Computed values

r2SCAN meta-GGA gives MnCu5 (C2/m) a nearest-neighbour Cu–Cu distance of 2.54 Å and a nearest-neighbour bond length d(Mn–Cu) of 2.56 Å. r2SCAN meta-GGA gives RbCd(SCN)3 (P21/c) a nearest-neighbour bond length d(C–N) of 1.17 Å, a nearest-neighbour bond length d(C–S) of 1.63 Å, a nearest-neighbour bond length d(Cd–N) of 2.29 Å and a nearest-neighbour bond length d(Rb–N) of 2.98 Å. r2SCAN meta-GGA predicts that Ba2Pt4Zn3Ga (P-4m2) has a nearest-neighbour bond length d(Pt–Ga) of 2.57 Å, a nearest-neighbour bond length d(Pt–Zn) of 2.57 Å and a nearest-neighbour bond length d(Ba–Zn) of 3.37 Å. r2SCAN meta-GGA predicts that Ba6PdPt (P-31c) has a nearest-neighbour bond length d(Ba–Pt) of 3.16 Å and a nearest-neighbour bond length d(Ba–Pd) of 3.21 Å.